DFT results

the gas-phase reaction MoCl5 + HF → MoFCl4 + HCl; transition-state theory on ωB97M(2)//PBE0-D3(BJ) (remark: not checked against measurements; the barrier from the reactants' complex may be much higher); log10 of the effective first-order rate constant in s⁻¹ for 100 Pa of coreactant at 200 °C 0.4; log10 of the effective first-order rate constant in s⁻¹ for 100 Pa of coreactant at 300 °C 0.9; log10 of the effective first-order rate constant in s⁻¹ for 100 Pa of coreactant at 400 °C 1.2